Computed values

DFT-r2SCAN predicts that palladium silicide (PdSi) [P4/nmm, #129] has a DOS within ~0.2 eV of E_F of 0.229 states/eV per atom, a ⟨v_F⟩ of 7.401 10⁵ m/s, a VRH shear modulus G of 60.28 GPa, an isotropic Young's modulus in the Voigt–Reuss–Hill (VRH) scheme of 161.1 GPa, an elastic stiffness coefficient c11 of 184.4 GPa and an elastic stiffness coefficient c12 of 154.2 GPa.
DFT-r2SCAN gives Br4Cs2F2Se [I4/mmm, #139] a one-third of the trace of the high-frequency dielectric tensor of 3.289, a directionally averaged long-wavelength refractive index of 1.814 and a birefringence Δn (n_e − n_o) of -0.334.
vdW-DF2 gives BeZn3Se4 [Pm] a V/N of 23.7 A^3/atom.
MACE-MPA-0 (machine-learned potential) predicts that intermetallic ScMnFe3Co [R3m, #160] has a V/N of 13.5 A^3/atom.
PET-OMat-S (machine-learned potential) gives ZrZnCoAl [F-43m] a lowest zone-center optical phonon frequency (negative if imaginary) of 128.9 cm⁻¹.
DFT-r2SCAN gives barium ruthenium fluoride (BaRuF6) [R-3m, #166] a density ρ of 5.014 g/cm³, an average nearest-neighbour interatomic distance of 2.032 Å, an a-axis lattice constant of 7.513 Å, a lattice parameter c of 7.162 Å and a mean Ru-site bond distance (CN = 6) of 1.923 Å.
r2SCAN+rVV10 gives zirconium selenide (ZrSe2) [Cmc21, #36] a V/N of 26.0 A^3/atom.
rVV10 predicts that HfS2Te2Zr [P-3m1, #164] (+1% biaxial strain parallel to (0001)) (remark: without LO-TO splitting) has a top zone-centre optical mode of 287 cm⁻¹.
DFT-HSE06 gives FeSi [Pm-3m] (+2% biaxial strain in the (111) plane, other dimensions held) a lowest zone-center optical phonon frequency (negative if imaginary) of 274.5 cm⁻¹.
vdW-DF gives intermetallic Rh2Ga2Sn [P-3m1, #164] an elastic stiffness coefficient c33 of 197.3 GPa, an elastic stiffness coefficient c44 of 15.74 GPa, a polycrystalline Poisson's ratio ν (Hill average) of 0.374, a polycrystalline longitudinal elastic wave velocity v_l of 4.028 km s⁻¹, an aggregate shear-wave velocity V_S of 1.806 km s⁻¹ and an elastic-constant Debye temperature T_D of 227.7 K.
DFT-HSE06 gives strontium copper chloride (SrCuCl4) [I4/mcm, #140] (remark: not the ground state) a highest spin magnetic moment among all atomic sites of 0.651 μ_B.
DFT-PBEsol gives Y3Ru2In [P4/mmm] an E_form of -0.39 eV/atom.
DFT-r2SCAN predicts that Ba4SSe3 [Cmmm] (-1.2% biaxial strain in the (100) plane) has an a-axis lattice constant of 9.407 Å, a b lattice parameter of 13.03 Å, a lattice parameter c of 4.605 Å, a density ρ of 4.816 g/cm³, an average nearest-neighbour interatomic distance of 3.247 Å and a shortest bond length from Ba to its first coordination sphere of 3.220 Å.
Experimentally, unstrained WSe2 (layer-type, P63/mmc) has a band gap of 1.2 eV. HSE06+D3(BJ) predicts that 2H-WSe2 [P63/mmc] (-1% uniaxial strain along [0001]) has a calculated band gap of 1.43 eV.
DFT-PBEsol predicts that AsBiPSbY4 [P2/m, #10] has a lowest zone-center optical phonon frequency (negative if imaginary) of 71.68 cm⁻¹.
DFT-PBEsol gives barium strontium ruthenium oxide (Ba2SrRuO6) [I4/m, #87] (-1.5% biaxial strain parallel to (001)) (remark: not the ground state) a lowest zone-center optical phonon frequency (negative if imaginary) of 65.99 cm⁻¹.
DFT-PBEsol predicts that calcium platinum bromide (CaPtBr6) [R-3, #148] has a hole eff. mass (directional harmonic avg.) of 1.618 m_0, a VRH shear modulus G of 11.90 GPa, an isotropic Young's modulus in the Voigt–Reuss–Hill (VRH) scheme of 31.15 GPa, an elastic stiffness coefficient c11 of 40.44 GPa and an elastic stiffness coefficient c12 of 15.25 GPa.
SG4 gives intermetallic IrAl3 [P-3m1, #164] a ρλ along the c-axis of 9.728 10⁻¹⁶ Ω m².
DFT-PBEsol predicts that intermetallic V2Ta3 [R-3m, #166] has a V/N of 15.8 A^3/atom.
DFT-PBEsol predicts that barium gallium silicide (Ba4Ga3Si5) [P3m1, #156] has a V/N of 25.4 A^3/atom.
SCAN+rVV10 gives Br5ClGe2Sr [Cm, #8] (remark: doubtful: the cell and its end members may not have kept one structure) a ΔH_mix relative to SrGe2Br6 (C2/m) and SrGe2Cl6 (C2/m) of 6.400 meV/atom.
DFT-PBEsol predicts that C2N2VZr3 [R-3m, #166] (remark: not the ground state; doubtful; without LO-TO splitting) has a top zone-centre optical mode of 670 cm⁻¹.
DFT (LDA) gives magnesium oxide (MgO2) [Pa-3, #205] a polycrystalline Poisson's ratio ν (Hill average) of 0.247, a polycrystalline longitudinal elastic wave velocity v_l of 8.999 km s⁻¹, an aggregate shear-wave velocity V_S of 5.218 km s⁻¹ and an elastic-constant Debye temperature T_D of 826.5 K.
DFT-r2SCAN gives BiSbSe6Y2 [Pm, #6] (at the lattice parameters of Y2BiSbS6) (remark: doubtful) a one-third of the trace of the high-frequency dielectric tensor of 12.55 and a directionally averaged long-wavelength refractive index of 3.543.